crystal  case  functional  remark  result
atomic O adsorbed on amorphous Ta2O5 with 4.7 OH per nm²  coverage 0.79 per nm²  r²SCAN+rVV10  one small patch, and a learned potential made the glass; the surface is metastable, as it has a lower form; a bond of the surface opens  shortest bond length between an O atom of the adsorbate and an Ta atom of the surface 1.94 Å; shortest bond from adsorbate O to surface O 1.47 Å
tBuCOOH adsorbed on bare θ-TaN(0001), ending in Ta  coverage 1.12 per nm², intact  r²SCAN+rVV10  the surface is metastable, as it has a lower form; at best metastable, as a reacted form is lower in r2SCAN+rVV10  shortest bond length between an O atom of the adsorbate and an Ta atom of the surface 2.11 Å; shortest bond length between an C atom of the adsorbate and an Ta atom of the surface 2.20 Å; largest C-O bond length change, adsorbed minus free molecule 0.321 Å
O3 adsorbed on bare Ta(110)  coverage 0.81 per nm², reacted: split into 3 × O (on Ta), 2 O-O bonds opened  r²SCAN+rVV10  -  shortest bond length between an O atom of the adsorbate and an Ta atom of the surface 2.01 Å